When Ba1 P1 Zr1 (space group P4/nmm) is calculated with r2SCAN+rVV10, the plasma energy ħω_p is 2.04 eV, the Fermi-surface rms average of vF is 3.49 ×10⁵ m/s, the ρ0λ product is 44.3 ×10⁻¹⁶ Ω m², the smallest intraband plasma frequency is 1.70 eV, the largest principal value of ωp is 2.20 eV and the product of resistivity and electron mean free path along the most favourable axis is 40.7 ×10⁻¹⁶ Ω m². When the AgCd2GaS4(100) (Pmn2_1)/BiPO4(10-10) (P3_121) heterointerface is calculated with r2SCAN+rVV10 with HSE06 band edges, the VBO (film − the substrate) is 2.16 eV and the CBO (film − the substrate) is -0.53 eV. We ran r2SCAN + SOC on Mo1 Se10 Ta3 V1 (space group R3m) and found that its spin contribution to the magnetization is 0.12 T. We ran r²SCAN on HgCd(SCN)4 (space group I-4) and found that its principal component of the electric field gradient at the carbon site is -3.65 ×10²¹ V/m². We ran r²SCAN on Al4 Ir1 Sc5 (space group P4/mmm) and found that its principal component of the electric field gradient at the iridium site is -12.3 ×10²¹ V/m², its η of the EFG at Ir is 0.00, its absolute value of eQV_zz/h at the iridium nucleus is 243 MHz and its position of the highest-frequency peak in the iridium NQR spectrum is 122 MHz. When Al1 Fe2 Si1 (space group P4/mmm) is calculated with r²SCAN, the lowest volume plasmon energy Ep is 23.20 eV and the width of the hyperbolic region is 0.00 eV. We ran r2SCAN+rVV10 with HSE06 band edges on the BaH2(100) (Pnma)/KZnF3(100) (Pm-3m) heterointerface (remark: this method missed its lab check) and found that its CBO (film − the substrate) is -0.31 eV. We ran r2SCAN + SOC on Mn1 N1 (space group F-43m) and found that its magnetic anisotropy constant K is -0.46 MJ/m³ and its E_MCA is -0.063 meV per magnetic atom. When the GeSb2Te4(0001) (R-3m)/BiOF(001) (P4/nmm) heterointerface is calculated with r2SCAN+rVV10 with HSE06 band edges (remark: this method missed its lab check), the CBO (film − the substrate) is -1.23 eV. We ran r²SCAN on Au1 Pd9 Zr2 (space group P4/mmm) and found that its principal component of the electric field gradient at the gold site is 4.11 ×10²¹ V/m², its η of the EFG at Au is 0.00, its absolute value of eQV_zz/h at the gold nucleus is 54.4 MHz and its position of the highest-frequency peak in the gold NQR spectrum is 27.2 MHz. When Al5 Co1 Rh4 (space group P4/mmm) is calculated with r2SCAN + SOC, the Co orbital magnetic moment (spin quantization axis along a) is 0.024 Bohr magnetons. When Pt3Sn(111)/V-ended aluminium diboride-type VB2(0001) is calculated with r2SCAN+rVV10, the interfacial work of adhesion (bounded above by 2γ of the metal) is 2.58 J/m2. We ran r2SCAN + SOC on B4 Fe2 V1 (space group Immm) and found that its magnetic anisotropy constant K is 0.077 MJ/m³ and its E_MCA is 0.013 meV per magnetic atom. When La3 Pt1 Te2 (space group I4/mmm) is calculated with r2SCAN+rVV10, the principal component of the electric field gradient at the platinum site is 69.1 ×10²¹ V/m² and the η of the EFG at Pt is 0.00. We ran r²SCAN on Ga2 In8 Mg1 (space group Cmmm) and found that its ΔE_hull is 89 meV/atom. When In8 Mg1 Sn2 (space group P4/mmm) is calculated with r²SCAN, the ΔE_hull is 109 meV/atom. We ran HSE on substitutional Br on the Te site in marcasite-type RuTe2 and found that its trap level Et − Ev (0/+) is 0.29 eV, its trap depth Ec − Et (0/+) is 0.78 eV, its trap level Et − Ev (-/0) is 0.72 eV and its trap depth Ec − Et (-/0) is 0.36 eV. When Fm-3m PbSe(110) on I41/amd HfSiO4(100) is calculated with r2SCAN+rVV10 with HSE06 band edges (remark: this method missed its lab check), the CBO (film − the substrate) is -3.24 eV. We ran r²SCAN on Al3 Au2 Hf1 Rh1 Zr2 (space group Amm2) and found that its absolute value of eQV_zz/h at the gold nucleus is 157 MHz and its position of the highest-frequency peak in the gold NQR spectrum is 79.2 MHz. When YSGG (Y3Sc2Ga3O12) (T/K = 300) is calculated with r²SCAN, the 100 × F_cubic/F_harmonic at classical thermal displacements is 15, the four-phonon scattering as a percentage of all scattering of heat-carrying phonons is 4 and the off-diagonal contribution to lattice thermal conductivity in percent is 16. When Li5 Ni3 O10 Ti2 (space group P-1) is calculated with r2SCAN+U shifted to the HSE06 gap, the absorption coefficient at 589 nm from direct transitions is 3.8 per μm. We ran r²SCAN on Ge4 Ir1 Sr2 Zn3 (space group P-4m2) and found that its principal component of the electric field gradient at the iridium site is -5.19 ×10²¹ V/m² and its η of the EFG at Ir is 0.00. When Ir1 Ni6 V1 (space group Amm2) is calculated with r²SCAN, the principal component of the electric field gradient at the iridium site is -7.54 ×10²¹ V/m² and the η of the EFG at Ir is 0.66. When a Ga-on-La antisite in Ga1 La3 O6 (space group Cmc2_1) (Wyckoff position 8b at (0.19, 0.39, 0.04), most favourable chemical potential limit for the defect) is calculated with r2SCAN with HSE06 band edges (remark: further charges may be stable), the formation energy at the VBM for charge state +1 is 0.81 eV.